Task: estimate the AM05 result for AgLi2F3 (P-3m1) (P = 6 GPa) (remark: doubtful).
Answer: direction-averaged hole mass m_h (harmonic mean) 2.586 mₑ